NaAgF2 in P6_3/mmc, #194 by r2SCAN → volume 13.2 Å³ per atom